DFT results

wurtzite aluminium phosphide
functional: GW (G₀W₀@PBE)
calculated min. direct gap: 3.312 eV
observed: AlP (zincblende, F-43m): smallest direct gap = 3.63 eV (4 K, optical)

rhombohedral KAsCO (R3m, rhombohedral)
functional: LAK
calculated min. direct gap: 3.248 eV

SiGeO4 (I41md), +2% uniaxial strain along [001], other dimensions held
functional: HSE06@PBE
calculated min. direct gap: 4.612 eV

tetragonal ZnCd2MgTe4 (I-4, tetragonal), biaxially strained by -1% in the (001) plane
functional: HSE06@PBE
calculated min. direct gap: 1.824 eV

orthorhombic Au2RbCsO4 (Amm2, orthorhombic)
functional: HSE06@PBE
calculated min. direct gap: 3.729 eV

Ge3SiO8 (C2/m), -1.6% uniaxial strain along [100]
functional: GW (G₀W₀@PBE)
calculated min. direct gap: 4.656 eV

MoSTe (R3m), +2.4% biaxial strain in the (0001) plane
functional: GW (G₀W₀@PBEsol)
calculated min. direct gap: 1.603 eV

LiCl (Pm-3m)
functional: HSE06
calculated min. direct gap: 6.499 eV
observed: LiCl (NaCl structure, Fm-3m): band gap = 9.4 eV